Within r2SCAN-D4/SMD//B3LYP-D4 with 12 explicit outer waters, the aqueous equilibrium [V(H2O)6]³⁺ + C2O4²⁻ ⇌ [V(C2O4)(H2O)4]⁺ + 2 H2O (ligand, in any protonation state: oxalate) (remark: the same calculation in ωB97M-V/SMD missed its lab check; the method's mean absolute error on like measurements is 2.9 log units) is found to have a log K for binding at 25 °C of 9.9. Within r²SCAN, a vacancy–Hf defect pair (v_O–Hf_La) in hexagonal La2O3 (charge +3, on the O site with 4 La at 2.37 to 2.45 Å, atom: Hf with 6 O at 2.12 to 2.16 Å, part of the defect) is found to have a QTAIM atomic charge of Hf in the ground state of 2.59 e. rock salt-type GaN:Ca,Nb (33.3% Ca, 16.7% Nb, relative to all cations) (stress-free, one quasi-random Ga24Ca16Nb8N48 cell) was studied in HSE06 on r2SCAN+rVV10 geometries (remark: this method missed its lab check), where its computed band gap (counting any defect levels) equals 2.41 eV. the sublimation Pb2(hmds)2(OiPr)2(s) → Pb2(hmds)2(OiPr)2(g) (molecular crystal, space group P-1, 1 formula unit per primitive cell) was studied in r2SCAN-D4//rev-vdW-DF2 (remark: the same calculation in rev-vdW-DF2 missed its lab check on differences between like compounds), where its electronic energy change on sublimation (no vibrational terms) equals 134.3 kJ mol⁻¹, its ΔH_sub(298 K) equals 132.0 kJ mol⁻¹ and its dispersion component (D4) of the static energy of sublimation equals 101.0 kJ mol⁻¹. Within HSE06 on r2SCAN geometries, an In atom (bonded to 6 O; 3.37 Å from the defect) at an O vacancy (charge +2; the missing O was bonded to 1 In, 1 Ga and 2 Zn; nearest metals Ga at 2.3 Å, Zn at 2.3 Å, Zn at 2.5 Å, In at 2.6 Å and Zn at 3.1 Å) in amorphous In-Ga-Zn-O (In:Ga:Zn = 3:2:1) (remark: such values missed their lab check, which had only other elements; a learned potential made the glass) is found to have a C_Q(¹¹⁵In) of 279 MHz. Within PBEsol ΔSCF on r2SCAN+rVV10 geometries, a C atom (in C8H14HfNO; bonded to H, 2 C and Hf; one of 5 alike) of the adsorbed product of the step O-Hf(C5H5)(NMe2)2* + MeOH → O-Hf(C5H5)(NMe2)(OMe)* + HNMe2 (earlier: HfCp(NMe2)3 binds at O-H and loses NMe2 as HNMe2) on (101)-oriented α-cristobalite SiO2 with a single-silanol surface concentration of 4.9 × 10¹⁴ cm⁻² (coverage 0.61 per nm²) (remark: not checked against measurements; the product may have lower forms) is found to have a ΔE_B(C 1s) vs. C bonded to H, 2 C and Hf in HfCp(NMe2)3(g) of 0.30 eV. an initially bare amorphous Al2O3 slab with 2.7 O/nm² removed and 2 Br added in place of each (1.11 nm² cell) was studied in rev-vdW-DF2//r2SCAN+rVV10 (remark: a rebuilt layer, which a real surface needn't reach; one patch of a glass that a learned potential made), where its E_vac(modified) − E_vac(unmodified), each relative to the potential deep in the slab equals 0.57 eV. Ga on Al's site next to a vacancy of N in wurtzite AlN (P63mc) (charge 0, spin 1/2, about C1 symmetry) was studied in DD-PBE0 on HSE06 geometries, where its summed spin population Σρ(Al) equals 0.43 electrons, its summed spin population Σρ(Ga) equals 0.26 electrons and its summed spin population Σρ(N) equals 0.31 electrons. An In atom (bonded to 4 O; to 5 O without the defect; 1.59 Å from the defect) at an O vacancy with one H 3.8 Å away (charge -1; as H on metal; the missing O was bonded to 1 In, 1 Ga and 2 Zn; the metals nearest to the vacant site are Zn at 1.6 Å, In at 1.6 Å, Zn at 2.1 Å, Zn at 2.4 Å and Ga at 2.9 Å) in amorphous In-Ga-Zn-O (In:Ga:Zn = 1:1:4) was studied in HSE06 on r2SCAN geometries (remark: such values missed their lab check, which had only other elements; a learned potential made the glass; it may ionize in a larger cell; metals trap two of the electrons, and in HSE06 such forms are almost never as stable as charge +1; the sign means little, as η is near 1), where its C_Q(¹¹⁵In) equals 220 MHz. Within HSE06 on r2SCAN geometries, an O atom (bonded to 4 Zn; 3.31 Å from the defect) at interstitial H (charge +1; as a hydroxyl; nearest metals Zn at 2.3 Å, Zn at 2.5 Å, In at 2.6 Å, In at 2.9 Å and Zn at 2.9 Å) in amorphous In-Zn oxide (In:Zn = 1:3) (remark: such values missed their lab check; a learned potential made the glass; includes a lasting rearrangement of the glass) is found to have a ¹⁷O quadrupole coupling constant (C_Q) of -3.06 MHz. the AlH(CH3)Cl + SiH4 → AlH2Cl + SiH3CH3 ligand-exchange transition state in the gas phase (singlet path) was studied in ωB97X-D3(BJ), where its interatomic distance R(Si-C) of the incipient bond equals 2.26 Å and its MBO of the forming Si–C bond equals 0.52. The O atom (of those within 4 Å) whose 1s level changes most at an O vacancy (charge 0) in amorphous In-Ga-Zn-O (In:Ga:Zn = 4:1:1) was studied in LAK with a full core hole on r2SCAN geometries (remark: such values missed their lab check; a learned potential made the glass; some sites may ionize in a larger cell; some sites aren't minima in HSE06; some sites include a lasting rearrangement of the glass), where its mean O K-edge absorption onset over 25 sites (cross-section threshold 0.25 Mb, 1 eV broadening, calibrated to the measured ZnO peak) equals 531.45 eV, its lower end of the range of oxygen K-edge onsets across 25 sites (defined at 0.25 Mb, 1 eV spectral broadening, energy axis calibrated with the measured ZnO peak) equals 530.55 eV, its O K-edge onset (σ = 0.25 Mb, 1 eV broadening, calibrated to expt. ZnO peak, max. of 25 sites) equals 532.33 eV, its 1σ spread in the O K-edge onset energy across 25 sites equals 0.55 eV, its O K-edge XANES onset at 0.25 Mb (mean of the 4 sites with 2 In and 1 Ga nearest neighbours, broadened by 1 eV, energy scale aligned to the measured ZnO peak) equals 531.84 eV and its O K-edge XANES onset at 0.25 Mb (mean of the 3 sites with 2 In and 1 Zn nearest neighbours, broadened by 1 eV, energy scale aligned to the measured ZnO peak) equals 530.97 eV. SiH3Cl* dissociation into SiH3* and Cl* on the Si-terminated (112) surface of tetragonal WSi2 with 12.9 preadsorbed O atoms per nm² (1.24 nm² cell) was studied in rev-vdW-DF2 (remark: this method missed its lab check on clean surfaces' barriers; the surface itself rearranges; may include a further rebuilding of the surface; it binds differently on the clean surface), where its transition-state energy relative to that on the clean surface, both referenced to the gas phase equals 1.22 eV. The reaction Zn(Me2amd)2* → Zn vacancy + Zn(Me2amd)2(g) (Me2amd = N,N'-dimethylacetamidinate) at a top Zn atom (originally bonded to 4 Cl) on δ-ZnCl2 (100) slab (1.82 nm² cell) was studied in rev-vdW-DF2//r2SCAN+rVV10 (remark: not checked against measurements; a state may be metastable), where its E_des of the etch product equals 2.42 eV. Within transition-state theory on r2SCAN+rVV10, a single Mn atom adsorbed on Ta(110) at a biaxial strain of −1.5% (remark: not checked against measurements) is found to have a site-to-site jump frequency per path along the easiest direction at 25 °C of 1.3e+08 s⁻¹, a site-to-site jump frequency per path along the easiest direction at 100 °C of 9.5e+08 s⁻¹, a site-to-site jump frequency per path along the easiest direction at 250 °C of 9.1e+09 s⁻¹ and a site-to-site jump frequency per path along the easiest direction at 400 °C of 3.2e+10 s⁻¹. V_O defect in the interface region of Si2N2O on Si(001) (4.0 Å into the amorphous Si2N2O from interface 1, at a site bonded to 2 Si) was studied in HSE (remark: one site in one model; one charge is only metastable; this method missed its lab check; includes rebonding), where its configuration coordinate displacement ΔQ for the +2/0 transition equals 10.5 amu^½ Å. Within r²SCAN, layered hexagonal (held flat) GaN with Gd on 33.3% of the cation sites (clamped to the wurtzite phase's (0001) plane at +2% biaxial strain, one quasi-random Ga32Gd16N48 cell) (remark: not checked against measurements) is found to have a cell parameter a of 3.481 Å and a unit-cell parameter c of 5.147 Å. Within LAK on r2SCAN geometries, a Ga atom (bonded to 5 O; to 4 O without the defect; 3.80 Å from the defect) at an O vacancy with one H 2.0 Å away (charge -1; as H on metal; the missing O was bonded to 3 Ga; the metals nearest to the vacant site are Ga at 1.2 Å, Ga at 1.5 Å, Ga at 2.9 Å, Ga at 3.3 Å and Ga at 3.5 Å) in amorphous Ga-Zn mixed oxide with a molar Ga-to-Zn ratio of 5:1 (remark: such values missed their lab check; a learned potential made the glass; metals trap two of the electrons; includes a lasting rearrangement of the glass) is found to have a C_Q(⁷¹Ga) of 17.9 MHz. C on O's site next to Sc on Hf's site in monoclinic HfO2 (P21/c) (charge +2, spin 1/2, on the O site with 3 Hf at a mean 2.08 Å, about C1 symmetry, nucleus: O with 4 Hf at 2.11 to 2.29 Å, 2.54 Å from the atom with the most spin) was studied in HSE, where its p-orbital spin population in the atom's PAW sphere equals 0.011 electrons. Within transition-state theory on rev-vdW-DF2 with r2SCAN+rVV10's prefactor, Fe_1 on clean GaN(10-10) (remark: the same calculation in r2SCAN+rVV10 missed its lab check on barriers; the adatom is metastable, as it's lower once it enters or rearranges the surface) is found to have a hopping rate per path in the second easiest direction at 25 °C of 4.4e-10 s⁻¹, a hopping rate per path in the second easiest direction at 100 °C of 1.2e-05 s⁻¹, a hopping rate per path in the second easiest direction at 250 °C of 1.5 s⁻¹ and a hopping rate per path in the second easiest direction at 400 °C of 950 s⁻¹. Within LAK ΔSCF on r2SCAN geometries, an O atom (neighbours In at 2.09 Å (which has 5 O), In at 2.15 Å (5 O), In at 2.19 Å (5 O), In at 2.31 Å (6 O)) in a-In2O3 (defect-free, quenched sample 7) (remark: not checked against measurements; a learned potential made the glass) is found to have an O 1s XPS binding energy shift vs. the mean over O atoms in the defect-free film of 0.04 eV. a gallium dangling bond back-bonded to three nitrogen atoms near the interface of SiO2 with the (1-100) surface of GaN (0.7 Å into the GaN from interface 2, total charge +1, reaction: Ga-H + H on an anion → bare Ga + H2) was studied in HSE (remark: one path at one site in one model; the reactants have a lower arrangement; not checked against measurements), where its E(initial) − E(neutral DB) − E(H2, gas) − E(hole at GaN VBM) equals -2.60 eV. Within optB88-vdW//rev-vdW-DF2, the reaction Al(C2H5)Cl2* → AlCl2* + C2H5* on Al/Cu-terminated θ-CuAl2(101) (remark: this method puts whole depositions too far uphill) is found to have a reaction energy E_rxn, non-interacting separate adsorbates of 0.23 eV. zinc- and titanium-codoped wurtzite AlN, with 16.7% and 16.7% of cation sites occupied, respectively ((0001) film at -2% biaxial strain, one quasi-random Al32Zn8Ti8N48 cell, uniform polarization reversal through the layered hexagonal structure) was studied in r²SCAN (remark: the same calculation in r2SCAN+rVV10 missed its lab check; real films switch at far lower fields), where its E_c (intrinsic, max. path slope, forward) equals 38.7 MV/cm and its backward intrinsic coercive field (maximum-slope estimate from the switching path) equals 37.3 MV/cm. gas-phase ligand exchange between GeCl4 and Ga(CH3)3 to form GeCl3CH3 and Ga(CH3)2Cl was studied in ωB97M-V//ωB97X-D3(BJ) (remark: not checked against measurements), where its enthalpy of the singlet transition state relative to the separated reactants at 298 K equals 73.8 kJ mol⁻¹. Within r2SCAN ΔSCF on r2SCAN+rVV10 geometries, a surface C atom (bonded to 3 C, and to C of the adsorbate; 0.1 Å above the adsorbate-free surface's top heavy atom) beside intact adsorbed acetic acid on unpassivated diamond (100) 2×1 with symmetric dimers (coverage 0.99 per nm²) (remark: a lower magnetic state wasn't used; at best metastable, as a reacted form is lower) is found to have a BE(C 1s) relative to E_vac of the surface prior to adsorption (single-line experimental calibration) of 290.34 eV, a C 1s core-level shift with respect to the substrate line of -0.62 eV, an initial-state contribution to the substrate-referenced carbon 1s binding-energy shift of -0.63 eV and a C 1s final-state shift vs. the substrate line of 0.01 eV. the reaction AlH3(N(CH3)3)* → AlH2(N(CH3)3)* + H* on Ru(0001) precovered with 11.8 F per nm² (1.02 nm² cell) was studied in harmonic transition-state theory on r2SCAN+rVV10//rev-vdW-DF2 (remark: the same calculation in rev-vdW-DF2 missed its lab check on clean surfaces' barriers; an adsorbed state may be short-lived; it may split as it lands; the saddle has no imaginary mode on a rigid slab; the saddle is mainly another motion than the bond's breaking; may be too fast, as any rise to the separated fragments isn't counted), where its log10 of the forward rate coefficient in s⁻¹ at 200 °C equals 12.1, its log10 of the forward rate coefficient in s⁻¹ at 300 °C equals 12.2 and its log10 of the forward rate coefficient in s⁻¹ at 400 °C equals 12.2. Within r²SCAN, Si (Fd-3m) with Ti on 3.12% of the Si sites (1.5×10²¹ cm⁻³) (periodic array of neutral dopants, at the undoped r2SCAN lattice, no spin-orbit coupling) (remark: not checked against measurements) is found to have a no. of free carriers per dopant (host conduction or valence band) of 0.00. A Mo atom occupying a Zr lattice site (Mo_Zr) in m-ZrO2 (charge -1, spin 3/2, about C1 symmetry, nucleus: O with 2 Zr at 2.00 to 2.13 Å and 1 Mo at 2.03 Å, 2.03 Å from the atom with the most spin) was studied in HSE, where its smallest-magnitude principal value of the ¹⁷O hyperfine tensor equals 0.05 MHz, its intermediate-magnitude principal value of the ¹⁷O hyperfine tensor equals -1.31 MHz, its oxygen-17 hyperfine interaction tensor eigenvalue farthest from zero equals 4.61 MHz and its core spin-polarisation contribution to A_iso(¹⁷O) equals 1.31 MHz. the TaF4 + GeH3F abstraction channel of the gas-phase TaF5 + GeH3 reaction was studied in PBE0-D3(BJ)//ωB97X-D3(BJ) (remark: the same calculation in ωB97M-V missed its lab check on activation energies; the saddle lies below the separated products; strong spin-orbit coupling is left out), where its enthalpy of the doublet transition state relative to the separated reactants at 298 K equals 34.5 kJ mol⁻¹. the reaction SiH3Cl* → SiH3* + Cl* on Si-terminated MnP-type RhSi(011) (axes b < a < c) precovered with 4.4 CH2CHCH2 per nm² (1.58 nm² cell) was studied in optB88-vdW//rev-vdW-DF2 (remark: the same calculation in rev-vdW-DF2 missed its lab check on clean surfaces' barriers; an adsorbed state may be short-lived; the layer rearranges into a higher form than its reference, and a lower one may exist; the path may rise further; only an estimate, as no saddle converged), where its E_TS − E_IS, with the adsorbed reactant as initial state equals 1.44 eV. Within ωB97X-D3(BJ), gaseous La(NH2)(OiPr)2 (name: amidodiisopropoxolanthanum) is found to have a zero point energy (ZPE) of 5.957 eV.